DFT-r2SCAN run on a Si dangling bond (backed by three Si) near the interface of nitrided SiO2 on Si(001), 1.4 Å into the Si from interface 1 (remark: one site in one model; one charge is only metastable; the same calculation in HSE06 failed its lab check) finished: transition level above valence band of Si (+1/0) = -0.33 eV